Computed values

ωB97X-D3(BJ) run on gas-phase reaction Cu(acac)2 + NH2 → Cu(CH3C(O)CHC(CH2)O)(acac) + NH3, acac: acetylacetonate finished: activation entropy at 298 K and 1 bar (from separated reactants, triplet path) = -135.6 J/(mol K), zero-point contribution to the activation enthalpy (from separated reactants, triplet path) = -0.9 kJ/mol
RPBE//r²SCAN+rVV10 run on 6-fold site of α-AlF3(01-12), reaction Al* + PMe3(g) → Al(PMe3)* at a top Al atom (originally bonded to 6 F), 1.92 nm² surface cell (remark: not checked against measurements; a state may be metastable) finished: reaction energy of the ligand's uptake = -0.69 eV